Formula & Symmetry & System & Functional & Remark & Specific surface energy [J m⁻²] \\
\hline
Y$_{2}$HfRh$_{2}$(100) surface & P4/mbm & 13.9 Å thick film & PBEsol & - & 1.90 \\
CsScS2 & P63/mmc & (11-20) surface, 5.7 Å film & PET-OMAD-S (machine-learned potential) & - & 0.53 \\
Y$_{3}$Cu$_{2}$(100) surface & Cmmm & 8.9 Å thick film & HSE06 & doubtful: it includes the strain energy of another functional's geometry & 1.14 \\
CdInSbSe(11$\bar{2}$0) surface & R3m & 9.0 Å thick film & r2SCAN & - & 0.35 \\
ZrTi2Fe3 & P4/mmm & (110) surface, 6.3 Å film & PBEsol & - & 2.50 \\
RuPt$_{2}$Au(11$\bar{2}$0) surface & R$\bar{3}$m & 8.3 Å thick film & r2SCAN & - & 2.01 \\
Sc$_{2}$Pd$_{2}$Sn(0001) surface & R$\bar{3}$m & 4.9 Å thick film & PBEsol & - & 1.40 \\
CsLaSTe(11$\bar{2}$0) surface & R3m & 6.7 Å thick film & PBEsol & - & 0.51 \\
FrInO$_{2}$(110) surface & I$\bar{4}$2d & 11.2 Å thick film & r2SCAN+rVV10 & - & 0.92 \\
LaNiAgSi2 & P4/nmm & (100) surface, 8.3 Å film & PBEsol & - & 1.57 \\
Ga$_{2}$Al$_{3}$AsSb$_{4}$(010) surface & Cm & 6.4 Å thick film & LDA & doubtful: it includes the strain energy of another functional's geometry & 0.73 \\
YTaN2 & Pnma & (010) surface, 8.0 Å film & HSE12s+SOC & doubtful: it includes the strain energy of another functional's geometry & 2.11 \\
LaOH & F-43m & (110) surface, 6.0 Å film & SevenNet-l3i5 (machine-learned potential) & - & 0.73 \\
Ta$_{2}$MnFe(110) surface & P4/mmm & 8.6 Å thick film & MACE-MPA-0 (machine-learned potential) & - & 2.31 \\
PuRu(110) surface & Pm$\bar{3}$m & 11.7 Å thick film & PET-OMat-S (machine-learned potential) & - & 1.00 \\
NbNiCuAl(110) surface & F$\bar{4}$3m & 8.5 Å thick film & HSE06 & doubtful: it includes the strain energy of another functional's geometry & 1.94 \\
Bi$_{2}$Sb$_{2}$Te$_{3}$(11$\bar{2}$0) surface & R$\bar{3}$m & 10.9 Å thick film & PBEsol & - & 0.46 \\
thortveitite-type Sc$_{2}$Ge$_{2}$O$_{7}$(110) surface & - & 10.3 Å thick film & HSE06 & - & 0.87 \\
BaMgO$_{2}$(010) surface & Pnma & 5.2 Å thick film & LDA & doubtful: it includes the strain energy of another functional's geometry & 1.56 \\
MgScCu2 & P63/mmc & (10-10) surface, 7.6 Å film & r2SCAN+rVV10 & - & 1.85 \\
CaNiGa2 & Cmcm & (110) surface, 3.7 Å film & PBEsol & - & 1.21 \\
MgS(001) surface & P4$_{2}$/mnm & 10.2 Å thick film & HSE06 & - & 0.65 \\
Y$_{2}$SSe$_{2}$(010) surface & Immm & 11.2 Å thick film & WC & doubtful: it includes the strain energy of another functional's geometry & 0.44 \\
TaNb$_{2}$Al(110) surface & P4/mmm & 9.5 Å thick film & r2SCAN & - & 2.28 \\
Ti3AsSe3 & P63/m & (0001) surface, 8.8 Å film & HSE06 & doubtful: it includes the strain energy of another functional's geometry & 0.95 \\
Ga$_{3}$NP$_{2}$(100) surface & I$\bar{4}$m2 & 5.5 Å thick film & PBEsol & - & 0.98 \\
InBN$_{2}$(110) surface & I$\bar{4}$2d & 6.3 Å thick film & HSEsol & doubtful: it includes the strain energy of another functional's geometry & 1.44 \\
Hf$_{3}$Zn$_{2}$(101) surface & P4/mmm & 9.5 Å thick film & r2SCAN & - & 2.04 \\
Fe$_{2}$Ir(001) surface & C2/m & 5.8 Å thick film & PBEsol & - & 2.93 \\
HfTi$_{2}$SiO$_{8}$(010) surface & Cmm2 & 9.7 Å thick film & LDA & doubtful: it includes the strain energy of another functional's geometry & 1.20 \\
Lu$_{2}$ZrO$_{5}$(001) surface & Cmcm & 10.7 Å thick film & HSE06 & - & 1.40 \\
ZrNiCuAl & F-43m & (110) surface, 4.3 Å film & PBEsol & - & 1.90 \\